Simulation summary

## ε-FeSi-type NiSi(001) surface, d$_{slab}$ = 6.7 Å
PBEsol results
vacuum work function: 4.67 eV
experimental value: NiSi (Pnma): work function 4.82 eV

## Li2GaPTe [P4/mmm], (110) surface, 5.0 Å film
PBE results
vacuum work function: 4.89 eV

## ε-FeSi(001) surface, d$_{slab}$ = 8.8 Å
r2SCAN results
vacuum work function: 4.40 eV

## CoAuSi$_2$(100) surface [Pmn2$_1$, orthorhombic], d$_{slab}$ = 7.0 Å
PBE results
vacuum work function: 4.76 eV

## RuIr(110) surface [P4/mmm, tetragonal], d$_{slab}$ = 5.7 Å
PBE results
vacuum work function: 5.12 eV

## NbP [I41md], (100) surface, 10.0 Å film
optB88-vdW results
vacuum work function: 4.97 eV

## Hf$_3$TiNb$_2$N$_6$(100) surface [C2/m, monoclinic], d$_{slab}$ = 13.4 Å
RPBE results
vacuum work function: 2.10 eV

## Cu, (001)-oriented film, about 11 Å thick, with gold in place of the outermost copper
rSCAN results
vacuum work function: 5.09 eV

## Nb(001) surface, d$_{slab}$ = 11.4 Å
PBE results
vacuum work function: 3.54 eV
experimental value: work function 4.02 eV (bcc, single crystal, (001) face)

## half-Heusler TiPtGe [F-43m], (110) surface, 6.3 Å film
PBEsol results
vacuum work function: 4.36 eV

## CuSnO2 [P4mm], sheet, 1 layer
vdW-DF results
remark: doubtful
vacuum work function: 4.79 eV

## WMoSi$_4$(010) surface [Pmmn, orthorhombic], d$_{slab}$ = 15.7 Å
PBE results
vacuum work function: 4.49 eV

## LaMn$_2$Ge$_2$(101) surface [I4/mmm, tetragonal], d$_{slab}$ = 7.6 Å
PBE results
vacuum work function: 4.34 eV

## AlGa$_5$Se$_3$S$_3$, neutral missing gallium atom (next to 1 Al, 2 S and 1 Se) in a sheet, 36 atoms per supercell
r2SCAN results
vacuum work function: 5.86 eV

## HfTaPtSe$_6$, isolated sheet
LDA results
vacuum work function: 4.80 eV

## MgTaN$_2$, (110)-oriented film, t$_{film}$ ≈ 9 Å, surface ∥ parent {100}_cubic, outermost Mg → Cd
r2SCAN results
vacuum work function: 2.75 eV

## TiSi, (001) film, about 10 Å thick
LDA results
vacuum work function: 4.32 eV

## VW2, (001) film, about 13 Å thick ({110} on the underlying cubic axes), with Mo for the outermost W
LDA results
vacuum work function: 4.82 eV

## awaruite (Ni$_3$Fe), (111) slab, d$_{slab}$ = 6.0 Å
PBE results
vacuum work function: 5.04 eV

## TaAl [P4/mmm], (110) surface, 11.9 Å film
PBEsol results
vacuum work function: 4.23 eV

## Hf$_2$Sn$_2$Te$_3$SSe$_4$, isolated sheet
LDA results
remark: doubtful
vacuum work function: 5.79 eV

## Ag$_3$Pt(111) surface [Pm-3m, cubic], d$_{slab}$ = 6.9 Å
LDA results
vacuum work function: 5.17 eV

## B2 CoAl(110) surface, d$_{slab}$ = 6.0 Å
LDA results
vacuum work function: 5.06 eV

## Ru$_2$FeSn(110) surface [Fm-3m, cubic], d$_{slab}$ = 6.5 Å
PBE results
vacuum work function: 4.35 eV

## ZrSnS$_2$Se$_2$ [Cm, monoclinic], isolated sheet, N = 2 layers
PBE+D3(BJ) results
remark: doubtful
vacuum work function: 6.02 eV

## C49 TiSi$_2$(100) surface [Cmcm, orthorhombic], d$_{slab}$ = 7.0 Å
LDA results
vacuum work function: 4.44 eV
experimental value: TiSi2 (Fddd): work function 4 eV

## SnSTe [P3m1], sheet, 2 layers
PBEsol+D3 results
vacuum work function: 4.95 eV

## CuMnAs(100) surface [P4/nmm, tetragonal], d$_{slab}$ = 3.5 Å
PBEsol results
remark: not the ground state
vacuum work function: 4.32 eV

## BSb, neutral Sb vacancy in a sheet, 32-atom cell
r2SCAN results
vacuum work function: 4.90 eV

## NaSi$_2$(001) surface [P4$_1$32, cubic], d$_{slab}$ = 4.8 Å
PBEsol results
vacuum work function: 3.55 eV

## TaCu(10-10) surface [R-3m, rhombohedral], d$_{slab}$ = 4.0 Å
PBE results
vacuum work function: 4.21 eV

## HfAl, (11-20)-oriented film, about 8 Å thick, with magnesium in place of the outermost aluminum
r2SCAN results
vacuum work function: 3.33 eV